Calculated properties

| compound | system | method | remark | log10 of the equilibrium fractional coverage by the intact molecule, ignoring reactions (250 °C) |
|---|---|---|---|---|
| amorphous SiO2 with 4.1 OH per 100 Å² of surface | (cyclopentadienyl)indium adsorbed on a full inhibitor layer of (dimethylamino)trimethylsilane (bound by SiMe3(NMe2) + H* → SiC3H9* + C2H7N; 2.8 per nm²), less one molecule per cell,, 1.45 nm² slab cell, gas phase at 10 Pa | transition-state theory on rev-vdW-DF2//r2SCAN+rVV10 | not checked against measurements; one patch of a glass that a learned potential made; the slab has a lower form; with estimated vibrations | -7.7 |